Calculated properties

Compound & Symmetry & Functional & Lowest plasma frequency ω$_{p}$ along any direction [eV] & Largest principal plasma frequency [eV] & ħω_p,a [eV] & Plasma energy along the b direction [eV] & Plasma frequency ω$_{p}$ along c [eV] & RMS Fermi velocity v$_{F}$,rms [10⁵ m/s] \\
\hline
PbCuOSe & P4/nmm & r²SCAN & 1.25 & 3.48 & 3.48 & 3.48 & 1.25 & 3.73 \\
Sr3LaTi4N8 & P4mm & r²SCAN & 2.07 & 2.54 & 2.54 & 2.54 & 2.07 & 3.43 \\
FeB-type HfSi & Pnma & r²SCAN & 2.85 & 3.06 & 2.91 & 3.06 & 2.85 & 5.49 \\
Co$_{2}$AlSi$_{2}$ & P$\bar{3}$m1, no. 164 & r²SCAN & 3.73 & 4.84 & 4.84 & 4.84 & 3.73 & 5.76 \\
LiY$_{2}$Mg$_{2}$AlB$_{12}$ & Pnma, no. 62 & r²SCAN & 1.43 & 4.80 & 1.43 & 1.62 & 4.80 & 5.54 \\
Pt$_{5}$ZnAs & P4/mmm, no. 123 & r²SCAN & 4.23 & 4.28 & 4.28 & 4.28 & 4.23 & 4.89 \\